{"formula": "the reaction cyclo[CH(SiCl2)CHCHCHCH]* → (Cp)* + SiCl2* on Si-terminated PtSi(011) (axes b < a < c)", "xc": "rev-vdW-DF2", "remark": "this method missed its lab check", "energy barrier for the surface reaction from the adsorbed initial state [eV]": 1.42}
{"formula": "Si-terminated tetragonal WSi2(112) with an adlayer of Cl atoms", "case": "1.24 nm² cell", "xc": "rev-vdW-DF2", "work function of the adsorbate-covered surface at 0.8 per nm² [eV]": 4.85, "adsorbate Bader charge, averaged over the adlayer, at 0.8 adsorbates/nm² [e]": -0.74, "work function of the adsorbate-covered surface at 3.2 per nm² [eV]": 5.43, "adsorbate Bader charge, averaged over the adlayer, at 3.2 adsorbates/nm² [e]": -0.72, "work function of the adsorbate-covered surface at 4.8 per nm² [eV]": 5.74, "adsorbate Bader charge, averaged over the adlayer, at 4.8 adsorbates/nm² [e]": -0.71}
{"formula": "Pca2_1 ZrO2 (011) slab in vacuum (8 cation layers)", "case": "polar axis c, with 1 × (Cl⁻ added on the positive face and H⁺ added on the negative face) per 38 Å² cell", "xc": "LDA on r2SCAN+rVV10 geometries", "remark": "not checked against measurements; rough, as the bare film leaves this phase", "E_ads per charge pair put on the faces of the bare film by taking up HCl (negative if favourable) [eV]": -1.403}
{"formula": "ordered In0.75Al0.25As", "sg": "P-43m", "case": "Ta_In defect, an ordered alloy", "xc": "r2SCAN+rVV10 with HSE06 band edges", "remark": "spin-orbit coupling matters here, and is left out; less sure for a partly filled d or f shell", "transition level ε(2+/+) measured from the VBM [eV]": 0.39, "transition level ε(2+/+) measured down from the CBM [eV]": 0.65, "transition level ε(+/0) measured from the VBM [eV]": 0.86, "donor ionization energy (+/0) [eV]": 0.18}
{"formula": "rutile TiO2 supercell (8 formula units) containing 2 interstitial H plus 1 Ca substituting for Ti", "case": "lowest arrangement found, stress-free, space group Cm, the ideal rutile cell's axes a ≤ b", "xc": "PBEsol on r2SCAN+rVV10 geometries", "remark": "not checked against measurements", "average BEC of O along a [e]": -2.67, "average Z*bb(O) [e]": -2.86, "Born effective charge along c averaged over all O ions [e]": -3.00, "average BEC of H along a [e]": 0.82, "average Z*bb(H) [e]": 0.52, "Born effective charge along c averaged over all H ions [e]": 0.33}
{"formula": "the first transition state in the aqueous oxidation of the Si-Si bond of SiF3-Si(SiH3)3 (a cluster model of silicon) by peracetic acid", "case": "3 further explicit waters, etchant at 1 mol/L, multistep oxidation; at this point: Si-O forms and H transfer", "xc": "B3LYP-D4/C-PCM", "length of the Si–Si bond to the leaving group [Å]": 2.333, "imaginary frequency (absolute value) [1/cm]": 228, "interatomic distance r(Si-O) for the developing bond [Å]": 2.117, "attack angle relative to the bond to the leaving group [°]": 90}
{"formula": "bare α-Al2O3(0001)", "case": "Si atom (in Cl3Si; bonded to 3 Cl, and to O of the surface) of reacted SiCl4 (split into Cl3Si (on Al and O) and Cl (on Al)), coverage 0.73 per nm²", "xc": "PBEsol ΔSCF on r2SCAN+rVV10 geometries", "remark": "not checked against measurements; other products may be lower", "shift in Si 2p3/2 core ionisation energy relative to silicon attached to 4 Cl in SiCl4 gas [eV]": -1.30}
{"formula": "Σ21 (111) twist grain boundary in fluorite NiSi2", "xc": "r2SCAN + Landauer transport", "remark": "this method missed its lab check on pure metals' clean boundaries", "Sharvin-corrected specific resistance [fΩ m²]": 3.64, "R̄ [%]": 67.5, "area-normalised Landauer conductance, G/A [×10¹⁵ S/m²]": 0.1856}
{"formula": "amorphous HfO2 with 6.7 OH per nm²", "case": "methoxo(methyl)bis(methylcyclopentadienyl)hafnium adsorbed on a full inhibitor layer of butanethiol (bound by BuSH + OH* → C4H9S* + H2O; 3.3 per nm²), 1.19 nm² cell", "xc": "transition-state theory on rev-vdW-DF2//r2SCAN+rVV10", "remark": "not checked against measurements; one patch of a glass that a learned potential made; with estimated vibrations", "Arrhenius parameter Ea of molecular desorption at 250 °C [eV]": 0.81, "log10(k_des/s⁻¹) for molecular desorption at 150 °C": 9.1, "log10(k_des/s⁻¹) for molecular desorption at 250 °C": 11.0, "log10(k_des/s⁻¹) for molecular desorption at 350 °C": 12.2}
{"formula": "amorphous phase of Ga2O3", "case": "one H2 molecule, at one cell's bottleneck, in a ring of 5 Ga and 5 O atoms, centred 1.58 Å from the nearest atom of the undisturbed glass, closest contact H to O 1.95 Å, at the transition state", "xc": "r2SCAN+rVV10", "remark": "a learned potential made the glass; bonds of the glass change; for the intact gas, which may also react with the glass", "net molecular charge (Bader) [e]": -0.02, "internuclear distance of the molecule's bond [Å]": 0.746, "greatest distance moved by any atom of the glass [Å]": 0.85, "distortion energy of the glass matrix [eV]": 0.95}
{"formula": "complexation reaction [SnF4(H2O)2] + F⁻ ⇌ [SnF5(H2O)]⁻ + H2O in aqueous solution", "xc": "PBE0-D3(BJ)/SMD//B3LYP-D4 with 12 explicit outer waters", "remark": "the same calculation in ωB97M-V/SMD missed its lab check; the method's mean absolute error on like measurements is 2.2 log units", "log K for binding at 25 °C": 3.2}
{"formula": "two-atom system of uncharged Si and Ir in free space", "case": "lowest electronic state found, the interaction energy over the bare nuclei's repulsion", "xc": "scalar-relativistic r2SCAN", "remark": "not checked against measurements; lacks spin-orbit coupling, which matters here", "screening function at r = 0.9 Å": 0.0109, "screening function at r = 1 Å": 0.00752, "screening function at r = 1.1 Å": 0.00503, "screening function at r = 1.2 Å": 0.00330, "screening function at r = 1.3 Å": 0.00209, "screening function at r = 1.4 Å": 0.00122}
{"formula": "amorphous SiO2 with 4.1 OH per 100 Å² of surface", "case": "tricarbonyl(2,3-dimethylbutadiene)ruthenium adsorbed on a full inhibitor layer of acetic acid (bound by AcOH + OH* → C2H3O2* + H2O; 3.4 per nm²), 1.45 nm² cell", "xc": "optB88-vdW//r2SCAN+rVV10", "remark": "not checked against measurements; one patch of a glass that a learned potential made; the slab has a lower form", "adsorption energy of the intact molecule, negative when bound [eV]": -0.97}
{"formula": "the gas-phase ion-pair formation e⁻ + TaH → Ta⁺ + H⁻ + e⁻", "xc": "CCSD(T)//ωB97X-D3(BJ)", "remark": "not checked against measurements; includes a large, rough spin-orbit shift; a ground state's spin is unsure; an atom's spin-orbit lowering may be too small", "thermodynamic threshold energy at 0 K [eV]": 9.27}
{"formula": "YF3(010) slab", "case": "ligand transfer F* + Hhfac → hfac* + HF, which hands hfac to a top Y atom (originally bonded to 8 F), 1.66 nm² cell", "xc": "ωB97M-V//r2SCAN+rVV10", "remark": "not checked against measurements; the product has a lower form", "reaction energy from the separated reactants to the separated products [eV]": 0.08, "E_des(product) [eV]": 0.70}
{"formula": "Si–N bond cleavage by F⁻ in the silicon nitride cluster model Si(OH)3-NHSiH3 in aqueous solution", "case": "3 further explicit waters, etchant at 1 mol/L, associative path", "xc": "ωB97M-V/SMD//B3LYP-D4", "remark": "this method missed its lab check; the change with temperature is unreliable; ωB97M-V's Si-N barriers are far below those from measured etch rates", "Gibbs free energy barrier at 80 °C (largest rise from the reactants or any preceding minimum) [kJ mol⁻¹]": 77.9, "log10 of the Eyring rate constant per bond (s⁻¹) at 80 °C and 1 M etchant": 1.3}
{"formula": "amorphous Ga-Zn oxide (Ga:Zn = 1:2)", "case": "Zn atom (bonded to 4 O; 2.86 Å from the defect) at interstitial H (charge +1; as a hydroxyl; nearest metals Zn at 2.5 Å, Zn at 2.5 Å, Zn at 2.5 Å, Zn at 2.9 Å and Ga at 2.9 Å)", "xc": "DFT (r2SCAN)", "remark": "such values missed their lab check; a learned potential made the glass", "C_Q(⁶⁷Zn) [MHz]": 12.3, "EFG tensor asymmetry": 0.67}
{"formula": "gas-phase dissociative electron attachment e⁻ + HfCl3(OSiMe3) → HfCl2(OSiMe3)⁻ + Cl", "xc": "ωB97M-V//ωB97X-D3(BJ)", "remark": "not checked against measurements", "thermodynamic threshold energy at 0 K [eV]": 4.26}
{"formula": "zinc-blende InP", "sg": "F-43m", "case": "Er on In's site, neutral, 1e20 defects/cm³", "xc": "HSE06 (partly with r2SCAN force constants) + T-matrix and Boltzmann transport", "remark": "the same calculation in r2SCAN missed its lab check", "mean phonon-defect scattering rate τ⁻¹ at 0.5 THz from the force-constant perturbation VK alone [ns⁻¹]": 0.083, "mean phonon-defect scattering rate τ⁻¹ at 1 THz from the force-constant perturbation VK alone [ns⁻¹]": 1.9, "mean phonon-defect scattering rate τ⁻¹ at 1.5 THz from the force-constant perturbation VK alone [ns⁻¹]": 22, "mean phonon-defect scattering rate τ⁻¹ at 2 THz from the force-constant perturbation VK alone [ns⁻¹]": 40, "mean phonon-defect scattering rate τ⁻¹ at 3 THz from the force-constant perturbation VK alone [ns⁻¹]": 12}
{"formula": "Al3V (vanadium trialuminide)", "sg": "I4/mmm", "case": "aluminum-on-vanadium-site plus vanadium monovacancy pair, D022 structure", "xc": "RPBE + transition-state theory with r2SCAN vibrations", "remark": "the same calculation in r2SCAN missed its lab check on diffusion in compounds; uses lower magnetic states in which it wasn't relaxed", "base-10 logarithm of the c-axis defect diffusivity in cm²/s at 300 °C": -36.5}
{"formula": "Au", "sg": "Fm-3m", "case": "free-standing 0.47 nm diameter [100] nanowire, 4 atoms per repeat", "xc": "DFT (r2SCAN)", "average change in bond distances from the unrelaxed bulk cut to the optimized geometry [%]": -4.2, "largest center-to-center distance between atoms across the nanowire [Å]": 2.7}
{"formula": "SiCl2N(C(CH3)(NCH3))(CH3) adsorbed on Si-terminated IrSi(011) (axes b < a < c)", "xc": "rev-vdW-DF2", "remark": "some starts fell apart, so it may be short-lived", "total net Bader charge summed over the adsorbate atoms [e]": 0.11, "work function change upon adsorption at one adsorbate per 1.57 nm² [eV]": -0.92, "top harmonic vibrational frequency of the adsorbed species [1/cm]": 3070}
{"formula": "clean Si(001)-2×1", "case": "band of the Ge-H stretch of GeH bonded to Ge and two Si (one mode per cell) at the reacting site after the step SiH2Cl2(g) → SiHCl2* + H* (at the two atoms of one dimer (bare Ge and bare Ge)), 2.4 nm² cell", "xc": "DFT (PBEsol)", "remark": "not checked against measurements; the product may have lower forms; rough, from few k-points", "infrared intensity per cell, sum of the two in-plane polarizations [km/mol]": 13}
{"formula": "two-atom system of uncharged Ar and Kr in free space", "case": "lowest electronic state found, head-on collision, by centre-of-mass energy", "xc": "scalar-relativistic CCSD(T)", "remark": "the same calculation in r2SCAN missed its lab check on noble gases' repulsion below 80 eV", "minimum internuclear distance at a collision energy of 1000 eV [Å]": 0.537}